Computed values

PBEsol run on In6PSb5 [Pmm2] finished: volume = 32.9 Å³/atom
r2SCAN run on Al2NiRu [P4/mmm, No. 123] finished: volume = 12.6 Å³/atom
r2SCAN run on Ag4Ba2Ge3In [P-4m2, No. 115] finished: volume = 23.9 Å³/atom
PBEsol run on AlGa4In2P7 [R3m, No. 160], under an applied pressure of 4.5 GPa finished: volume = 20.5 Å³/atom
rVV10 run on BrCN [I4mm, No. 107] finished: volume = 25.0 Å³/atom
PET-OMat-S (machine-learned potential) run on As2PbPd7 [I4/mmm, No. 139] finished: volume = 17.3 Å³/atom
r2SCAN run on Cd2GeSe4 [Aem2] finished: volume = 27.3 Å³/atom
r2SCAN run on CrO12W3 [Cm, No. 8], (001) biaxial strain, ε = +3% finished: volume = 14.1 Å³/atom
PET-MAD-S 1.6 (machine-learned potential) run on Ga4Nb3Ti [Pmm2, No. 25], (001) biaxial strain, ε = +1% finished: volume = 16.7 Å³/atom
r2SCAN run on C4Hf2SiZr [P3m1, No. 156], ordered P3m1 structure with 40% unlike-atom pairs finished: volume = 14.6 Å³/atom
PBEsol run on B4BiPSb2 [Pmm2, No. 25] finished: volume = 16.7 Å³/atom
PET-OMat-S (machine-learned potential) run on B2N8Sc3Y3 [R3m, No. 160] finished: volume = 11.2 Å³/atom